compound, space group, case, functional, nearest-neighbor F-Bi distance (charge state +1) [angstrom]
rhombohedral Bi2Te3, R-3m, interstitial F, HSE06, 2.25